Simulation summary

Within r²SCAN ΔSCF on r²SCAN+rVV10 geometries, a surface Al atom (bonded to 3 N; 1.8 Å below the adsorbate-free surface's top heavy atom) beside intact adsorbed EtSH on AlN(0001), with three F for every four top Al atoms (coverage 1.00 per nm²) (remark: its lab check passed, but had no case like this; the slab has an unscreened polarization field; a bond of the surface opens) is found to have a screening component of the substrate-referenced aluminum 2p3/2 binding-energy shift of 0.11 eV.